First-principles data

the ligand redistribution Ga(C₂H₅)₃(g) + AlCl₃(g) → Ga(C₂H₅)₂Cl(g) + Al(C₂H₅)Cl₂(g) was studied in ωB97M-V//ωB97X-D3(BJ) (remark: not checked against measurements), where its Δ_rH(298 K) equals -15.3 kJ/mol, its ΔG_rxn (100 °C, 1 bar) equals -21.7 kJ/mol, its ΔG_rxn (200 °C, 1 bar) equals -23.5 kJ/mol, its ΔG_rxn (300 °C, 1 bar) equals -25.2 kJ/mol and its ΔG_rxn (400 °C, 1 bar) equals -27.0 kJ/mol.